First-principles data

Formula, Space group, System, Functional, Remark, Energy of formation [eV]
strontium palladium oxide (Sr₂PdO₃), Immm, "neutral O-site vacancy (next to 1 Pd), +3.6% biaxial (001) strain, 30-atom supercell, elemental reference states", vdW-DF, doubtful: it includes the strain energy of another functional's geometry, 3.7
Hf₄C₃N, Pm3̄m, "neutral C-site vacancy, 32-atom host supercell, chemical potentials taken from the elemental phases", revTPSS, doubtful: it includes the strain energy of another functional's geometry, 1.8
yttrium scandium gallium nitride (YScGaN₃), P3m1, "neutral N-site vacancy (next to 3 Sc and 3 Y), 24-atom host supercell, chemical potentials taken from the elemental phases", GGA-PBE, -, 3.9
Ge₃C, P3m1, "neutral Ge-site vacancy (site 5 of 6), C-rich environment, 32 atoms per supercell", GGA-PBEsol, -, 0.9
copper phosphide (CuP₂), P2₁/c, "neutral P-site vacancy (4-fold site), P-rich environment, 24 atoms per supercell", RPBE, doubtful: it includes the strain energy of another functional's geometry, 1.9
Ga3V3N8, Pm, "neutral H interstitial, 28-atom cell, from the pure elements", revTPSS, doubtful: it includes the strain energy of another functional's geometry, -0.6
enargite-type Cu₃PS₄, -, "neutral H interstitial, 32-atom host supercell, chemical potentials taken from the elemental phases", r2SCAN+rVV10, -, 1.5
PbSnSTe, R3m, "neutral Te-site vacancy, 28-atom host supercell, chemical potentials taken from the elemental phases", PBE+rVV10L, doubtful, 1.6